First-principles data

Within DFT (r2SCAN), LaFe5P3 (Pnma) is found to have a formation energy from the elements of -0.55 eV/atom.
Within DFT (r2SCAN), CoRu2 (P-3m1) is found to have a formation energy from the elements of 0.09 eV/atom.
O7Ti2W (P21/c) was studied in r2SCAN+rVV10, where its formation energy from the elements equals -2.94 eV/atom.
Within DFT (r2SCAN), Mo2N4Ti (Pnnm) is found to have a formation energy from the elements of -1.03 eV/atom.
Within DFT (r2SCAN), ilmenite CoMnO3 is found to have a formation energy from the elements of -1.75 eV/atom.
CuMg (Pm-3m) was studied in DFT (r2SCAN), where its formation energy from the elements equals -0.06 eV/atom.
Co2Pd3Zn4 (P4/nmm) was studied in DFT (r2SCAN), where its formation energy from the elements equals -0.38 eV/atom.
In2Si2Sn3 (P1) was studied in DFT (r2SCAN), where its formation energy from the elements equals 0.07 eV/atom.
MnO6SnV (P21/c) was studied in r2SCAN+U+rVV10, where its formation energy from the elements equals -2.08 eV/atom.
AlNbO6Pt (Pbcn) was studied in DFT (r2SCAN), where its formation energy from the elements equals -2.25 eV/atom.
Within r2SCAN+rVV10, Bi2InTe3 (P-3m1) is found to have a formation energy from the elements of -0.26 eV/atom.
Within r2SCAN+rVV10, S5Sb2Zn2 (Pba2) is found to have a formation energy from the elements of -0.52 eV/atom.
As3S6Sc (P-1) was studied in r2SCAN+rVV10, where its formation energy from the elements equals -0.62 eV/atom.
B2Be3Si (P42/nmc) was studied in DFT (r2SCAN), where its formation energy from the elements equals -0.05 eV/atom.
nickel(II) oxide (Fm-3m) was studied in DFT (r2SCAN), where its formation energy from the elements equals -1.17 eV/atom. As measured, it has a formation enthalpy of -244 kJ/mol (298 K).
Within r2SCAN+rVV10, BiInSe5W (P-3) is found to have a formation energy from the elements of -0.53 eV/atom.
diphosphorus pentoxide (C2) was studied in DFT (r2SCAN), where its formation energy from the elements equals -2.08 eV/atom. Experimentally, P4O10 (phase not stated) has a formation enthalpy of -2984 kJ/mol (298 K).
Fe4Mo5Na9O28V (R3m) was studied in r2SCAN+U, where its formation energy from the elements equals -2.04 eV/atom.
Within DFT (r2SCAN), N6Nb4V (P-6c2) is found to have a formation energy from the elements of -1.26 eV/atom.
Within r2SCAN+U, manganese orthogermanate (I-4) is found to have a formation energy from the elements of -1.93 eV/atom.
Within DFT (r2SCAN), Na2O4Ru (Fddd) is found to have a formation energy from the elements of -1.41 eV/atom.
ordered ZnTe0.6Se0.4 (P-4m2) was studied in r2SCAN+rVV10, where its formation energy from the elements equals -0.64 eV/atom.
AlFeO6Sc2 (P-6m2) was studied in r2SCAN+U, where its formation energy from the elements equals -3.22 eV/atom.
Within r2SCAN+rVV10, CrRuO5 (Immm) is found to have a formation energy from the elements of -1.34 eV/atom.
Within r2SCAN+rVV10, Cr6HfTe (P4/mmm) is found to have a formation energy from the elements of 0.16 eV/atom.
MoNb2O6 (Pna21) was studied in DFT (r2SCAN), where its formation energy from the elements equals -2.57 eV/atom.
Within DFT (r2SCAN), Ga2C (P21/m) is found to have a formation energy from the elements of 0.08 eV/atom.
Within DFT (r2SCAN), BaGa3SbO5 (P21) is found to have a formation energy from the elements of -2.01 eV/atom.
GaLiMn2 (P4/mmm) was studied in DFT (r2SCAN), where its formation energy from the elements equals -0.11 eV/atom.
Within DFT (r2SCAN), Ce3ErEuN5 (Cm) is found to have a formation energy from the elements of -1.68 eV/atom.
BeNb6Sn (Pm-3) was studied in DFT (r2SCAN), where its formation energy from the elements equals -0.02 eV/atom.
V (P4132) (no spin) was studied in DFT (r2SCAN), where its formation energy from the elements equals 0.16 eV/atom.